Within PBEsol at r²SCAN's lattice, the (Be_Si–B_Si) defect complex in 4H-silicon carbide (4H polytype, charge -1, C1 symmetry, local vibrational mode: the 3rd highest of 3, mostly of atoms other than the defect's B and Be, in a phonon gap) (remark: its lab check passed, but had no case like this) is found to have an ω_harm of 694 cm⁻¹.

A Ga atom (bonded to 5 O at 1.83 to 2.19 Å) in amorphous Ga-Zn oxide (Ga:Zn = 1:1) (defect-free, quenched sample 4) was studied in DFT (r2SCAN) (remark: such values missed their lab check; a learned potential made the glass), where its quadrupole interaction constant C_Q of the ⁷¹Ga nucleus equals -17.2 MHz and its EFG asymmetry parameter η equals 0.49.

An In atom (neighbours O at 2.01, 2.06, 2.08, 2.16 and 2.58 Å; nearest metal Zn at 2.79 Å) in amorphous In-Ga-Zn oxide (In:Ga:Zn = 2:3:1) (defect-free, quenched sample 8) was studied in DFT (r2SCAN) (remark: not checked against measurements; a learned potential made the glass), where its In 1s binding energy shift without final-state effects, relative to the In average in the defect-free film equals -0.04 eV.

a free-standing HfO₂ slab (parent phase: antipolar orthorhombic Pbca, orientation: (210), cation layers: 8) (indexed on a 10.0 × 5.2 × 5.0 Å cell, with 6 H2O taken up on each face per 73 Å² cell) was studied in LDA on r²SCAN+rVV10 geometries (remark: not checked against measurements), where its energy measured from the monoclinic (P21/c) bulk and a reservoir of free H₂O at 0 K equals -176.6 meV per cation and its relative energy of the parent bulk polymorph, referenced to bulk monoclinic P21/c equals 28.9 meV per cation.

A Zn atom (with a share of the trapped electrons; neighbours O at 1.87 Å; nearest metal Zn at 2.45 Å; 3.75 Å from the defect) at an O vacancy holding one H (charge -1; as H on metal; the missing O was bonded to 2 Ga and 1 Zn; nearest metals Ga at 1.6 Å, Zn at 2.0 Å, Ga at 2.9 Å, Zn at 3.0 Å and Zn at 3.3 Å) in amorphous gallium-zinc oxide (1:5 Ga:Zn) was studied in r²SCAN ΔSCF (remark: not checked against measurements; a learned potential made the glass; metals trap two of the electrons, and in HSE06 such forms are almost never as stable as charge +1; without the cell's charged background, about 0.2 eV higher per unit of positive charge), where its Zn 2p core-level binding energy shift relative to the Zn average in the defect-free film equals 0.27 eV.

Within hybrid DFT (HSE06), C on Si's site with added H near the interface of nitrided SiO2 on the polar faces of 4H-SiC (5.8 Å into the 4H-SiC from interface 1, the Si face, (0001), of 4H-SiC against nitrided SiO2) (remark: one site in one model; this method missed its lab check) is found to have a (+1/0) charge transition level above the VBM of 4H-SiC of 1.46 eV and a (0/-1) charge transition level above the VBM of 4H-SiC of 2.68 eV.

The (Hᵢ–N_O) defect complex in magnesium oxide (#225) (charge -1, spin 1/2, about Cs symmetry, nucleus: H with 4 Mg at 1.85 to 1.88 Å and 4 O at 1.91 to 1.98 Å, part of the defect and with the most spin) was studied in hybrid DFT (HSE06) (remark: this charge is never the stable one), where its isotropic hyperfine constant a of the ¹H nucleus equals 1207 MHz, its electron–nuclear dipolar coupling A_dip of ¹H (A∥ = A_iso + 2A_dip) equals 1.68 MHz, its spin-up minus spin-down electron count in the atom's Voronoi cell equals 0.508 electrons, its s-orbital spin population in the atom's PAW sphere equals 0.309 electrons and its p-projected spin magnetization within the atom's PAW sphere equals 0.001 electrons.

Within rev-vdW-DF2, an ordered monolayer of the thiol C6H5F9S (R-SH → RS* + H*, R = 1H,1H,2H,2H-perfluorohexyl, H* on a surface anion) on bare wurtzite ZnO(10-10) (2.98 molecules per nm², 1 per cell) is found to have a number of gauche torsions along the tails, N_g of 0 per cell, an average number of bonds formed with the substrate of 2 per molecule and an average S(molecule)–Zn(surface) bond distance of 2.40 Å.

non-polar orthorhombic (Pbcn) HfO2 with Er on 6.25% of the cation sites and compensating vacancies on 1.56% of the O sites (clamped to the polar phase's (001) plane at -2% biaxial strain, in its own lowest orientation, one quasi-random Hf30Er2O63 cell) was studied in HSE06 on r²SCAN+rVV10 geometries (remark: not checked against measurements), where its total energy relative to the ferroelectric orthorhombic (Pca2_1) film equals -9.5 meV per formula unit.

interstitial F in a stack of amorphous ZrO₂ between TiN(001) electrodes with 5.2 extra O per nm² (2.4 Å from the electrode's outer plane at interface 1, 8.6×10¹³ per cm²) was studied in DFT (r2SCAN) (remark: one site in one model; only metastable here; includes a wider rearrangement of the stack; another form of the defect shifts it differently; only its sign was checked against measurements), where its shift of the metal/oxide barrier for electrons (positive toward higher effective work function) equals 0.19 eV.

an ordinary Si-Si bond with one extra Cl, near the interface of Si₄O₅N₂ with Si(001) (1.0 Å into the Si from interface 1) was studied in hybrid DFT (HSE06) (remark: one site in one model; the defect moves or rebonds away from this site; its rebonding leaves an atom further out short of a bond), where its integrated spin density in charge state 0 equals 1 μB, its d_min of the Cl atom (bond to Si, q = 0) equals 2.123 Å, its atomic charge of Cl in the intrinsic atomic orbital basis, charge state 0 equals -0.29 e and its maximum Hirshfeld spin moment on a single atom (Si), charge state 0 equals 0.48 μB.

Within RPBE//r²SCAN+rVV10, the reaction O-H* + Zr(NMe2)4 → O-Zr(NMe2)3* + HNMe2 (first ligand exchange) on bixbyite In₂O₃(111) with a bridging hydroxyl coverage of 3.4 OH/nm² (1.78 nm² cell) (remark: not checked against measurements) is found to have an adsorption energy before reaction (negative if bound) of 0.40 eV, an E_rxn (separated products vs. separated reactants) of 0.33 eV, a reaction energy from separated reactants to adsorbed products, before desorption of 0.46 eV and a desorption energy of the gaseous product of -0.13 eV.

The reaction AsH2* + H* → AsH* + H2(g) (elimination from an adsorbed fragment; the group's H leaves with the other site's H) at two bonded surface atoms (Ge-AsH2 and Ge-H) on otherwise hydrogen-terminated Si(110) surface (1.25 nm² cell) was studied in r²SCAN+rVV10 (remark: not checked against measurements; the path's product lies well above the lowest), where its reverse energy barrier from the product state before desorption equals 0.06 eV.

a free-standing (111) film of 6 cation layers cut from polar orthorhombic (Pca21) ZrO2 (polar axis c, with 1 × (OH⁻ added on the positive face and H⁺ added on the negative face) per 46 Å² cell) was studied in r²SCAN+rVV10 (remark: the same calculation in HSE06 missed its lab check; sensitive to the arrangement of H; the k-mesh can miss a band edge), where its bulk-based ionization potential (IP) of the positive polar face equals 6.88 eV and its ionization energy (IE) from the bulk VBM at the face with negative polarization charge equals 6.44 eV.

Within PBEsol on rescaled r²SCAN geometries (VASP), Hf on Au's site at the coherent twin boundary on (111) in Au (Fm-3m) (remark: not checked against measurements) is found to have a segregation energy at the site closest to the fault plane (negative = bound) of 0.042 eV and a segregation energy at the lowest-energy site near the fault (negative = bound) of -0.005 eV.

the aqueous reaction Si(NH₂)₂F-NHSiH₃ + HF₂⁻ (Si–N scission, SiN_x cluster model) (6 further explicit waters, etchant at 1 mol/L, associative path) was studied in ωB97M-V/SMD//B3LYP-D4 (remark: this method missed its lab check), where its ΔE_el(TS2, Si–O formation) vs. separated reactants equals -38.6 kJ mol⁻¹, its electronic energy of the addition intermediate Int2 relative to the separated-reactant asymptote equals -56.2 kJ mol⁻¹ and its ΔE_el for separated reactants → TS3 (2 H transferred) equals -45.8 kJ mol⁻¹.